Simulation summary

1. Cd2Ga2O5 (P-3m1), at a pressure of 4 GPa: rev-vdW-DF2 a 3.096 Å, c lattice constant 12.33 Å, mass per unit volume 7.207 g/cm^3, mean NN distance 2.119 Å, minimum first-shell coordination distance d_min of Ga 1.917 Å, maximum first-shell bond length around gallium 1.917 Å
2. Mg2Br3I (P3m1), at a pressure of 3 GPa: r2SCAN+rVV10 atomic volume 25.6 Å3/atom
3. TaNbSe5 (Cmcm): DFT-PBE density of states within about 0.4 eV of the Fermi energy 0.529 states/eV per atom
4. Cd3ZnS4 (P-43m): DFT-PBEsol atomic volume 23.3 Å3/atom